Within LDA, Au4PdY (space group F-43m) is found to have a formation energy from the elements of -0.48 eV/atom. PbAgSeF (space group P4/nmm) was studied in optB88-vdW, where its formation energy from the elements equals -1.16 eV/atom.